We ran rev-vdW-DF2 on the reaction Hf(NH3)CpCl2* → HfCpCl2* + NH3* on Hf/N-terminated HfN(100) and found that its Hf-N separation at the saddle point for the dissociating bond is 2.52 Å, its ν‡ (magnitude of the imaginary frequency, fixed slab) is 41 1/cm, its Bader charge on the adsorbate in the transition state (net) is -0.49 e and its ZPE correction to the forward barrier is -0.03 eV.